Simulation summary

r2SCAN+rVV10 run on Mg (0001) [P63/mmc] grown on RbLuO2 (0001) [R-3m], fit 3 finished: shortest distance across the interface = 3.98 Å, interface dipole Δ = 2.46 eV
r2SCAN+rVV10 run on Pt (100) [Fm-3m] grown on YNiSb (100) [F-43m] finished: shortest distance across the interface = 2.46 Å, interface dipole Δ = 2.18 eV
r2SCAN+rVV10 run on KErTe2 (10-14) [R-3m] grown on Si (111) [Fd-3m], fit 4 finished: shortest distance across the interface = 2.61 Å
r2SCAN+rVV10 run on Pb (111) [Fm-3m] grown on ZrGeO4 (112) [I41/a], fit 2 finished: shortest distance across the interface = 2.28 Å, interface dipole Δ = -1.72 eV
r2SCAN+rVV10 run on Ni3Sn4 (100) [C2/m] grown on Bi2Se3O10 (110) [C2/c] finished: shortest distance across the interface = 1.96 Å, interface dipole Δ = -0.362 eV
r2SCAN+rVV10 run on TiN (100) [Fm-3m] grown on KHoS2 (10-14) [R-3m] finished: shortest distance across the interface = 2.47 Å, interface dipole Δ = 0.136 eV
r2SCAN+rVV10 run on Fm-3m Pd(100) on I-42m Cu2CdGeTe4(001) finished: shortest distance across the interface = 2.54 Å, interface dipole Δ = 0.503 eV
r2SCAN+rVV10 run on SrSe (100) [Fm-3m] grown on Si (100) [Fd-3m] finished: shortest distance across the interface = 2.47 Å, interface dipole Δ = -1.94 eV
r2SCAN+rVV10 run on PdSi (011) [Pnma] grown on ZnF2 (101) [P42/mnm] finished: shortest distance across the interface = 1.64 Å, interface dipole Δ = 0.418 eV
r2SCAN+rVV10 run on ZrS (001) [P4/nmm] grown on SrO (100) [Fm-3m] finished: shortest distance across the interface = 2.86 Å, interface dipole Δ = 1.43 eV
r2SCAN+rVV10 run on IrGe (011) [Pnma] grown on AlN (11-20) [P63mc] finished: shortest distance across the interface = 1.98 Å, interface dipole Δ = 0.695 eV
r2SCAN+rVV10 run on Re (10-10) [P63/mmc] grown on NbBO4 (110) [I41/amd] finished: shortest distance across the interface = 2.05 Å, interface dipole Δ = -1.62 eV
r2SCAN+rVV10 run on TiN (100) [Fm-3m] grown on BaZnOS (010) [Cmcm] finished: shortest distance across the interface = 2.66 Å, interface dipole Δ = -0.304 eV
r2SCAN+rVV10 run on RbGeI3 (100) [Pm-3m] grown on Si (100) [Fd-3m] finished: shortest distance across the interface = 2.51 Å, interface dipole Δ = 0.982 eV
r2SCAN+rVV10 run on ScS (100) [Fm-3m] grown on AlGaAs2 (001) [P-4m2] [zincblende (100)] finished: shortest distance across the interface = 2.73 Å, interface dipole Δ = -1.39 eV
r2SCAN+rVV10 run on PtCoO2 (01-12) [R-3m] grown on InS (101) [Pnnm] finished: shortest distance across the interface = 2.37 Å, interface dipole Δ = 0.528 eV
r2SCAN+rVV10 run on HfN (100) [Fm-3m] grown on Ba2ZrO4 (001) [I4/mmm] finished: shortest distance across the interface = 2.01 Å, interface dipole Δ = 1.81 eV
r2SCAN+rVV10 run on Cd (0001) [P63/mmc] grown on AgInS2 (103) [I-42d] finished: shortest distance across the interface = 2.53 Å, interface dipole Δ = -2.06 eV
r2SCAN+rVV10 run on R-3m PtCoO2(01-12) on P42/mnm TiO2(100) finished: shortest distance across the interface = 1.82 Å, interface dipole Δ = -0.428 eV
r2SCAN+rVV10 run on Ag (100) [Fm-3m] grown on CaS (100) [Fm-3m] finished: shortest distance across the interface = 2.73 Å, interface dipole Δ = 1.25 eV
r2SCAN+rVV10 run on Nb2B3 (010) [Cmcm] grown on HfSiO4 (100) [I41/amd] finished: shortest distance across the interface = 2.33 Å, interface dipole Δ = 0.505 eV
r2SCAN+rVV10 run on TiSi2 (111) [Fddd] grown on Si2N2O (010) [Cmc21], fit 2 finished: shortest distance across the interface = 1.73 Å, interface dipole Δ = -0.694 eV
r2SCAN+rVV10 run on TiAl3 (101) [I4/mmm] grown on MgSb2O6 (100) [P42/mnm] finished: shortest distance across the interface = 1.77 Å, interface dipole Δ = -1.46 eV
r2SCAN+rVV10 run on Pd2Si (10-10) [P-62m] grown on ZnSe (110) [F-43m] finished: shortest distance across the interface = 2.38 Å, interface dipole Δ = -0.0868 eV